HSE06+D3(BJ) run on C₁₄H₂₀CuF₁₂N₂O₂ (P2/c), at p = 1.5 GPa finished: largest spin moment on one atom = 0.661 μB